[r2SCAN+rVV10] OH-terminated α-cristobalite SiO2(101) bearing 4.9 single Si–OH groups per square nanometer, C atom (in C5H14OSbSiTe; bonded to 2 H, O and C) of the adsorbed product of the step O-Sb(OEt)2* + Te(SiMe3)2 → O-Sb(OEt)(Te(SiMe3))* + SiMe3(OEt) (earlier: Sb(OEt)3 binds at O-H and loses OEt as EtOH), surface coverage 0.61 nm⁻² (remark: the product may have lower forms): length of the shortest carbon–hydrogen bond = 1.09 Å, maximum C–H bond length = 1.10 Å, C–O bond length = 1.44 Å, d(C–C) = 1.51 Å, height relative to the topmost heavy atom of the surface before adsorption = 2.1 Å